Q: What does r2SCAN on r2SCAN+rVV10 geometries give for an O atom (bonded to H and C; donating an H bond to O) of intact adsorbed acetic acid on Ir(111) with one fcc-bound O atom per four top-layer Ir atoms (2×2 periodicity) (θ = 0.98 nm⁻²) (remark: at best metastable, as a reacted form is lower)?
A: The net Bader charge of the oxygen atom in the ground state is -1.23 e, the Bader charge on O in the core-hole state, including the charge of the hole is -0.76 e and the adsorbate's uptake of Bader electrons in response to core ionisation (overstates the charge transfer) is 0.46.

Q: What does r2SCAN give for a pair made of a F substitutional on O and a Si-site vacancy in quartz (O2Si) in #154 (defect charge of -3)?
A: The net Bader charge of one oxygen atom located 3.0 Å from the center of the defect, for the lower-valued of 2 kinds of site there is -1.62 e, the partial charge q from Bader analysis of one O atom 3.0 Å away from the defect center, the higher in signed value of 2 types there is -1.54 e, the q_Bader(Si) for one atom 3.6 Å from the defect center is 3.17 e, the q_Bader(O) for one atom 4.2 Å from the defect center is -1.62 e, the q_Bader(Si) for one atom 4.2 Å from the defect center is 3.25 e and the q_Bader(O) for one atom 4.4 Å from the defect center is -1.55 e.

Q: What does r2SCAN give for an O atom (bonded to 1 Si at 1.65 Å and 3 Mo at 2.17 to 2.44 Å; 1.5 Å into the amorphous SiO2 from the electrode's outer plane) in a stack of a-SiO2 between two Mo(110) contacts (1.8 extra O/nm²) (remark: one small model of the interface; the stack has a lower, rebuilt form)?
A: The ground-state net Bader charge on the oxygen atom is -1.50 e and the screening charge (electrons gained) on the core-hole atom in bands within roughly 1 eV of E_F is -0.01.

Task: estimate the r2SCAN result for interstitial H in cuprite Cu2O (charge +1, atom: O with 1 H at 0.99 Å and 3 Cu at 1.89 to 1.90 Å, 1.0 Å from the defect).
Answer: net Bader charge on O in the ground state -1.23 e and change in O Bader charge relative to the perfect crystal -0.13 e

Q: What does r2SCAN on r2SCAN+rVV10 geometries give for a surface O atom (bonded to H and 2 Al; donating an H bond to O; 2.5 Å below the adsorbate-free surface's top heavy atom) beside reacted PCl3 (split into Cl2P (on O) and HCl (with H from the slab, with no bond to the surface)) on amorphous Al2O3 with 7.2 OH per nm² (coverage 0.90 per nm²) (remark: one small patch, and a learned potential made the glass; the surface is metastable, as it has a lower form; other products may be lower)?
A: The net Bader charge of the oxygen atom in the ground state is -1.58 e and the Bader charge on O in the core-hole state, including the charge of the hole is -0.95 e.

Q: What does r2SCAN give for a Bi substitutional on Ti in anatase O2Ti (defect charge of +1)?
A: The average net Bader charge of 4 oxygen atoms at a distance of 2.0 Å from the defect centre is -1.15 e, the average net Bader charge of 2 oxygen atoms at a distance of 2.1 Å from the defect centre is -1.14 e, the average net Bader charge of 4 titanium atoms at a distance of 3.2 Å from the defect centre is 2.32 e, the average net Bader charge of 4 titanium atoms at a distance of 3.9 Å from the defect centre is 2.33 e, the q_Bader(O) for one atom 3.9 Å from the defect center is -1.16 e and the average net Bader charge of 2 oxygen atoms at a distance of 4.8 Å from the defect centre is -1.16 e.

Q: What does r2SCAN give for N on O's site next to Nb on Sn's site in rutile SnO2 in P42/mnm (charge 0)?
A: The q_Bader(O) for one atom 2.2 Å from the defect center is -1.27 e, the average net Bader charge of 2 oxygen atoms at a distance of 2.3 Å from the defect centre is -1.27 e, the q_Bader(O) for one atom 2.4 Å from the defect center is -1.26 e, the q_Bader(Sn) for one atom 2.5 Å from the defect center is 2.52 e, the q_Bader(Sn) for one atom 2.8 Å from the defect center is 2.52 e and the average net Bader charge of 3 oxygen atoms at a distance of 3.1 Å from the defect centre is -1.29 e.

Q: What does r2SCAN on r2SCAN+rVV10 geometries give for an O atom (in C2H3O2; bonded to C, and to Hf of the surface; one of 2 alike) of reacted acetic acid (split into C2H3O2 (on Hf) and H (on O)) on clean m-HfO2(-111) (θ = 0.76 nm⁻²) (remark: other products may be lower)?
A: The net Bader charge of the oxygen atom in the ground state is -1.25 e, the Bader charge on O in the core-hole state, including the charge of the hole is -0.72 e, the adsorbate's uptake of Bader electrons in response to core ionisation (overstates the charge transfer) is 0.21 and the initial-state O 1s CLS range over like atoms (max − min) is 0.12 eV.

Task: estimate the r2SCAN on r2SCAN+rVV10 geometries result for a surface O atom (bonded to 3 Ti, and to Mo of the adsorbate; level with the adsorbate-free surface's top heavy atom) beside the adsorbed product of the step O-H* + MoO2Cl2 → O-MoO2Cl* + HCl on TiN(111) with a complete O monolayer at the would-be N positions and 1/3 ML of H bound to O (θ = 1.08 nm⁻²) (remark: an idealized termination; the product may have lower forms).
Answer: net Bader charge of the oxygen atom in the ground state -1.27 e and Bader charge on O in the core-hole state, including the charge of the hole -0.82 e

Task: estimate the r2SCAN result for an O atom (bonded to 2 W at 2.03 to 2.17 Å and 2 Zr at 2.13 to 2.20 Å; 2.4 Å from the defect's centre; 1.5 Å outside the electrode's outer plane that the polarization points towards) at interstitial H (0.4 Å outside the electrode's outer plane that the polarization points towards) in a stack of orthorhombic Hf0.5Zr0.5O2 between W(001) electrodes with 6.0 more O per nm² (remark: one small model of the interface; the stack has a lower, rebuilt form).
Answer: ground-state net Bader charge on the oxygen atom -1.27 e

Task: estimate the r2SCAN result for a pair made of an O-on-N antisite defect and a N-site vacancy in sinoite (N2OSi2) (charge -2, atom: O with 2 Si at 1.64 to 1.71 Å, part of the defect) (remark: the vacancy's electrons may be shared out unevenly).
Answer: net Bader charge on O in the ground state -1.61 e and change in O Bader charge relative to the perfect crystal 0.03 e

Q: What does r2SCAN on r2SCAN+rVV10 geometries give for an O atom (bonded to C, and to 2 Rh of the surface) of intact adsorbed HCHO on clean Rh(111) surface (θ = 1.01 nm⁻²)?
A: The net Bader charge of the oxygen atom in the ground state is -0.98 e, the Bader charge on O in the core-hole state, including the charge of the hole is -0.69 e and the adsorbate's uptake of Bader electrons in response to core ionisation (overstates the charge transfer) is 0.77.

Task: estimate the r2SCAN result for O trapped at a vacancy in Pd in Fm-3m (O next to 3 Pd) (remark: run without spin, though r2SCAN would give the crystal moments).
Answer: q_Bader(O) -0.71 e and volume of the O atom's Bader basin 9.9 Å3

Task: estimate the r2SCAN result for an Al substitutional on Mg in periclase (MgO) (charge +1, atom: O with 1 Al at 1.97 Å and 5 Mg at 2.11 to 2.26 Å, 2.0 Å from the defect).
Answer: net Bader charge on O in the ground state -1.68 e and change in O Bader charge relative to the perfect crystal -0.01 e

Q: What does r2SCAN on r2SCAN+rVV10 geometries give for a surface O atom (bonded to H and 2 Zn; accepting an H bond from O; 0.2 Å above the adsorbate-free surface's top heavy atom) beside reacted H2S (split into SH (on Zn) and H (on O)) on hydroxylated wurtzite ZnO(0001) (5.6 bridging OH/nm²) (θ = 0.92 nm⁻²) (remark: the slab has an unscreened polarization field; other products may be lower)?
A: The net Bader charge of the oxygen atom in the ground state is -1.28 e and the Bader charge on O in the core-hole state, including the charge of the hole is -0.81 e.

Task: estimate the r2SCAN on r2SCAN+rVV10 geometries result for a surface O atom (bonded to H and 2 Ru; 0.5 Å above the adsorbate-free surface's top heavy atom) beside the adsorbed product of the step H2S → SH* + H* (H2S dissociates at a bond to H) on Ru(0001)-p(2×2)-O (θ = 1/4, hcp sites) (θ = 0.99 nm⁻²) (remark: the product may have lower forms).
Answer: net Bader charge of the oxygen atom in the ground state -1.11 e and Bader charge on O in the core-hole state, including the charge of the hole -0.81 e

Q: What does r2SCAN give for a Ga-on-Zn antisite defect in GaInO4Zn in #10 (Ga and Zn ordered in rows, charge +1, atom: O with 3 Ga at 1.90 to 1.95 Å and 1 Zn at 2.42 Å, 1.9 Å from the defect)?
A: The net Bader charge on O in the ground state is -1.31 e and the change in O Bader charge relative to the perfect crystal is -0.01 e.

Task: estimate the r2SCAN result for an O atom (bonded to 2 Si at 1.62 to 1.71 Å with an angle of 96°; 2.5 Å from the defect's centre; 3.8 Å into the amorphous SiO2 from the electrode's outer plane) at interstitial H (2.0 Å into the amorphous SiO2 from the electrode's outer plane) in a stack of TiN(001)/a-SiO2/TiN(001) stack with 1.7 extra O atoms per nm² (remark: one small model of the interface).
Answer: ground-state net Bader charge on the oxygen atom -1.65 e and screening charge (electrons gained) on the core-hole atom in bands within roughly 1 eV of E_F 0.00

Task: estimate the r2SCAN result for interstitial C in β-Ga2O3 (0 charge state, on the oxygen site with 3 gallium neighbors between 1.84 and 1.94 Å).
Answer: q_Bader(O) for one atom 1.3 Å from the defect center -1.25 e, q_Bader(Ga) for one atom 1.9 Å from the defect center 1.74 e, q_Bader(Ga) for one atom 2.0 Å from the defect center 1.82 e, q_Bader(Ga) for one atom 2.7 Å from the defect center 2.00 e, average net Bader charge of 4 oxygen atoms at a distance of 2.8 Å from the defect centre -1.29 e and q_Bader(O) for one atom 2.9 Å from the defect center -1.31 e

Q: What does r2SCAN on r2SCAN+rVV10 geometries give for an O atom (in O4Ru; bonded to Ru, and to 2 Si of the surface; O-Ru 2.26 Å, O-surface Si 1.65 to 1.72 Å; one of 2 alike) of reacted RuO4 (split into Ru (on Si) and 4 × O (on Si)) on Cl–Si(100)(2×1) with one Si–Cl bond per dimer atom (θ = 0.85 nm⁻²) (remark: other products may be lower; less sure, as electrons probably drifted into a level that the hole pulls down)?
A: The Bader charge on O in the core-hole state, including the charge of the hole is -0.97 e and the adsorbate's uptake of Bader electrons in response to core ionisation (overstates the charge transfer) is 0.44.

Q: What does r2SCAN on r2SCAN+rVV10 geometries give for a surface O atom (bonded to Zr, and to Mo of the adsorbate; 0.8 Å above the adsorbate-free surface's top heavy atom) beside the adsorbed product of the step O-H* + MoO2Cl2 → O-MoO2Cl* + HCl on hydroxyl-covered monoclinic ZrO2(-111) with a bridging OH density of 4.5 × 10¹⁴ cm⁻² (θ = 0.75 nm⁻²) (remark: the product may have lower forms)?
A: The net Bader charge of the oxygen atom in the ground state is -1.01 e and the Bader charge on O in the core-hole state, including the charge of the hole is -0.66 e.

Task: estimate the r2SCAN on r2SCAN+rVV10 geometries result for an O atom (bonded to C and Si, and to Si of the surface) of intact adsorbed SiMe3(OMe) on uncovered (111) face of CoSi2 with a terminal silicon–cobalt–silicon trilayer (θ = 0.91 nm⁻²).
Answer: net Bader charge of the oxygen atom in the ground state -1.44 e, Bader charge on O in the core-hole state, including the charge of the hole -0.88 e and adsorbate's uptake of Bader electrons in response to core ionisation (overstates the charge transfer) 0.33

Task: estimate the r2SCAN result for an O atom (bonded to 2 Hf at 2.02 to 2.07 Å and 1 Mo at 2.02 Å; 2.1 Å into the monoclinic HfO2(010) from the electrode's outer plane) in a stack of monoclinic HfO2(010) between Mo(110) electrodes (remark: one small model of the interface).
Answer: ground-state net Bader charge on the oxygen atom -1.28 e and screening charge (electrons gained) on the core-hole atom in bands within roughly 1 eV of E_F -0.04

Task: estimate the r2SCAN on r2SCAN+rVV10 geometries result for an O atom (bonded to C; O-C 1.14 Å) of intact adsorbed W(CO)6 on clean C54 TiSi2(001) surface (θ = 0.64 nm⁻²) (remark: the thin slab distorts; the surface is metastable, as it has a lower form; at best metastable, as a reacted form is lower).
Answer: net Bader charge of the oxygen atom in the ground state -1.12 e